DFT results

InGeTe (R$\bar{3}$m, #166) by r2SCAN+rVV10 => volume 31 Å³ per atom
Mn$_{17}$Mg$_{13}$O$_{48}$ (P$\bar{1}$, #2) by r2SCAN+U => energy above competing phases 38 meV/atom
SnIrMn (F$\bar{4}$3m, #216) by r²SCAN => density 10.52 g/cm³, energy above competing phases 24 meV/atom, cohesive energy 4.87 eV/atom, states at Fermi level 0.42 per eV per atom
Al$_9$Co$_2$Sr (P6/mmm, #191), (20$\bar{2}$1) facet, without spin polarization by r²SCAN => work function 4.2 eV
Hf$_3$CeO$_8$ (P1, #1), neutral cerium-site vacancy, Ce-rich by r²SCAN => formation energy 15.8 eV
BC$_9$N$_2$ (Cm, #8) by r2SCAN+rVV10 => density 2.27 g/cm³, cohesive energy 7.21 eV/atom, states at Fermi level 0.076 per eV per atom
SF$_8$ (R$\bar{3}$, #148), (11$\bar{2}$0) facet by r2SCAN+rVV10 (remark: perhaps lowered by a distortion) => surface energy 0.1 J/m²
HoNi4In (P63mc) by r²SCAN => bulk modulus 150 GPa
PdSe (palladium(II) selenide) (P4$_2$/mmc, #131), (101) facet by r²SCAN => work function 5.4 eV
Ta$_2$Zr$_9$C$_{10}$O$_2$ (P$\bar{3}$m1, #164) by r²SCAN => formation energy -1.3 eV per atom
Mo$_2$SmTlO$_8$ (P4/nnc, #126), (100) facet by the study of adsorption in HSE06+D4 (starting from r2SCAN's structures) => adsorption energy of OH by HSE06+D4 2.22 eV
Ba2ScZrSn2 (P-4m2) by r2SCAN+rVV10 => mean surface energy of the equilibrium shape 0.61 J/m², share of the equilibrium shape on its main form of face 51 %, flatness of the equilibrium shape 2.34, elongation of the equilibrium shape 1, sphericity of the equilibrium shape 0.81, formation energy of a 5 nm particle -0.432 eV per atom
CsCrSe (P4/nmm) by r2SCAN+rVV10 => density 5.17 g/cm³, cohesive energy 3.17 eV/atom
TaNbAuN (Cmcm), (010) surface by r²SCAN => work function 4.8 eV
SrFe2Ni3 (P6/mmm) by r²SCAN => density 6.94 g/cm³, energy above competing phases 110 meV/atom, cohesive energy 4.17 eV/atom, states at Fermi level 0.35 per eV per atom
CuNiCa$_2$As$_2$ (P$\bar{6}$m2, #187) by BEEF-vdW => density 4.77 g/cm³, energy above competing phases 5 meV/atom, states at Fermi level 0.45 per eV per atom